Simulation summary

a-InGaZnO4 at a low density of 4.75 g/cm³, O atom (bonded to 1 In, 1 Ga and 2 Zn; 3.59 Å from the defect) at an O vacancy (charge +2; the missing O was bonded to 2 In and 2 Zn; nearest metals Zn at 1.9 Å, Zn at 2.3 Å, In at 2.3 Å, In at 3.0 Å and Zn at 3.3 Å) by HSE06 on r²SCAN geometries (remark: such values missed their lab check; a learned potential made the glass; the structure isn't a minimum in HSE06; includes a lasting rearrangement of the glass) → C_Q(¹⁷O) 4.26 MHz